According to DFT-r2SCAN, an O atom (bonded to 2 In and 1 Ga; 3.32 Å from the defect) at an O vacancy holding one H (charge +1; as H on metal; the missing O was bonded to 3 Ga; nearest metals Ga at 1.9 Å, Ga at 1.9 Å, Ga at 2.6 Å, In at 3.2 Å and Ga at 3.3 Å) in a-InGaO (In:Ga = 1:2) (remark: such values missed their lab check; a learned potential made the glass) has an oxygen-17 quadrupolar coupling C_Q of 4.88 MHz and an asymmetry parameter η of the electric field gradient tensor of 0.43.
At the DD-r2SCAN level, the Ta_Hf–Sn_Hf complex in monoclinic HfO₂ (μ_tot(q = 0) = 1 μB, μ_tot(q = -1) = 0 μB) (remark: one charge is never the lowest (negative U)) shows an acceptor ionization energy (0/−) of 4.61 eV and a (0/−) thermodynamic transition level below the conduction band edge of 1.97 eV.
According to HSE06 ΔSCF on r2SCAN+rVV10 geometries, an N atom (bonded to 2 C and Si, and to Si of the surface) of intact adsorbed SiH2(NEt2)2 on dried amorphous SiO2, with strained, exposed Si and 1.4 free OH per nm² (coverage 0.69 per nm²) (remark: its lab check passed, but had no case like this; one small patch, and a learned potential made the glass; the surface is metastable, as it has a lower form; at best metastable, as a reacted form is lower) has a N 1s core-level binding energy (CLBE, from the surface's pre-adsorption vacuum level, aligned to one measured peak) of 405.97 eV.
According to r2SCAN+rVV10//rev-vdW-DF2, the step CH₃CH₂OH* → CH₃CH₂O* + H* on COD-precovered Ru(0001) (1.3 COD/nm²) (1.59 nm² cell, cod: 1,5-cyclooctadiene) (remark: the same calculation in rev-vdW-DF2 missed its lab check on clean surfaces' barriers; it binds differently on the clean surface; the clean surface's cell may differ in width) has a change in apparent activation energy relative to the clean surface, both measured from the gas phase of 0.03 eV.
According to r2SCAN+rVV10//rev-vdW-DF2, *Mo(NH)(PF₃)₄ → *Mo(NH)(PF₃)₃ + *PF₃ on β-Mo₂N(001) (Mo/N-terminated) (remark: the same calculation in rev-vdW-DF2 missed its lab check; a bond is so stretched that an adsorbate may be little more than its pieces; further bonds break past the saddle) has a reaction barrier measured from the adsorbed reactant of 0.03 eV.
At the r2SCAN ΔSCF on r2SCAN+rVV10 geometries level, a surface N atom (bonded to 3 Si, and to Al of the adsorbate; level with the adsorbate-free surface's top heavy atom) beside reacted AlCl3 (split into AlCl (on N) and 2 × Cl (on Si)) on bare β-Si3N4(10-10) (coverage 0.76 per nm²) (remark: its lab check passed, but had no case like this; other products may be lower) shows a N 1s core-level binding energy (CLBE, from the surface's pre-adsorption vacuum level, aligned to one measured peak) of 404.32 eV, a ΔBE(N 1s) vs. the substrate peak of 0.81 eV, an initial-state part of BE(N 1s) − BE(substrate N 1s) of 0.86 eV and a final-state contribution to the N 1s core-level shift relative to the substrate peak of -0.05 eV.
According to BEEF-vdW on rev-vdW-DF2 geometries, an ordered monolayer of the sulfonic acid C12H26O3S (R-SO3H → RSO3* + ½ H2, R = dodecyl) on clean nickel (111) surface (3.85 molecules/nm², 1 per cell) (remark: not checked against measurements) has an energy of reaction per attached molecule starting from the unfunctionalised substrate and the gas (negative if downhill) of -1.22 eV and a substrate workfunction (WF) before SAM deposition of 5.28 eV.
At the ωB97M-V/SMD//B3LYP-D4 level, the splitting of the Ge-Ge bond by aqueous F⁻ in the Ge(GeH₃)(OH)₂-GeH₃ cluster representing germanium (without additional explicit water molecules, etchant 1 mol L⁻¹, associative route) (remark: this method missed its lab check; the change with temperature is unreliable; with so few waters the barrier may be far off; ωB97M-V's barriers for Ge and SiGe are far above those from measured etch rates) shows a ΔG‡ at 80 °C (maximum rise in G from the reactants or any prior minimum) of 71.9 kJ/mol and a log10 of the per-bond transition state theory rate in s⁻¹ at 80 °C in 1 M etchant of 2.2.
According to PBEsol on HSE06 geometries, the Zn_Ga–Zn_Ga complex in β-Ga₂O₃ (charge -1, spin 1/2, on the Ga site with 4 O at a mean 1.84 Å and the Ga site with 4 O at a mean 1.84 Å, about Cs symmetry, nucleus: Ga with 4 O at 1.83 to 1.86 Å, 3.28 Å from the atom with the most spin, mean of 2 alike) has a ⁶⁹Ga quadrupole coupling constant of 14.5 MHz and a N↑ − N↓ in the atom's Voronoi cell of -0.001 electrons.
According to DFT-r2SCAN, amorphous indium gallium tin oxide (In:Ga:Sn = 4:1:1 in atomic ratio) with interstitial hydrogen (155-atom supercell, sample 6) (remark: a learned potential made the glass; not checked against measurements) has a mean ΔE over all O sites (reference: most stable form found), charge +1 of 1.04 eV and an energy scatter (1σ) over all O sites, charge +1 of 0.48 eV.
At the DFT-HSE06 level, In on Ga's site next to interstitial H in wurtzite GaN in P63mc (net spin 1 μB at charge 0 and 0 μB at charge -1, in a metastable form at charge 0) (remark: one charge is never the lowest (negative U); the pair isn't bound at some charges) shows an acceptor ionization energy (0/−) of 1.92 eV and a (0/−) thermodynamic transition level below the conduction band edge of 1.30 eV.
According to DD-PBE0 on HSE06 geometries, Rh on Hf's site in HfZrO4 in Pc (polar orthorhombic phase, Hf and Zr in alternate (001) planes, charge 0, spin 1/2, about C1 symmetry, nucleus: Zr with 7 O at 2.06 to 2.29 Å, 3.62 Å from the atom with the most spin) (remark: hardly checked against measurements for such a metal; the isotropic part lacks core polarization) has a ⁹¹Zr anisotropic hyperfine coupling constant b (A∥ = a + 2b) of -2.47 MHz.
At the PBEsol ΔSCF on r2SCAN+rVV10 geometries level, a C atom (bonded to 3 H and C; one of 4 alike) of intact adsorbed Hf(NEtMe)4 on bare Cu(111) surface (adsorbed at an areal density of 0.67/nm²) (remark: not checked against measurements; the hole is probably overscreened in this small cell; a charge-transfer final state, so the main line may lie higher) shows a core-level C 1s binding-energy shift (relative to C bonded to 3 H and C in gaseous Hf(NEtMe)4, after adding the adsorbate-free surface's work function) of 0.43 eV.
At the HSE06 on r2SCAN geometries level, a Ga atom (bonded to 4 O; 3.33 Å from the defect) at interstitial H (charge -1; as a hydroxyl; nearest metals Zn at 2.4 Å, Zn at 2.6 Å, Zn at 2.6 Å, Zn at 2.6 Å and Zn at 2.7 Å) in a-GaZnO (Ga:Zn = 1:2) (remark: such values missed their lab check; a learned potential made the glass; metals trap two of the electrons, and in HSE06 such forms are almost never as stable as charge +1; includes a lasting rearrangement of the glass) shows a nuclear quadrupole coupling constant C_Q of ⁷¹Ga of 12.2 MHz.
At the DFT-r2SCAN level, a C_O center in yttrium aluminum garnet (Y₃Al₅O₁₂) (remark: this charge state isn't settled) shows a Bader charge of the C atom in charge state +6 of 2.32 e.
At the r2SCAN-D4//ωB97X-D3(BJ) level, the gas-phase dissociative ionization e⁻ + CoH(cod) → CoH⁺ + cod + 2 e⁻ (cod: 1,5-cyclooctadiene) (remark: not checked against measurements; a ground state's spin is unsure) shows a thermodynamic energy threshold E_thr at 0 K of 10.26 eV.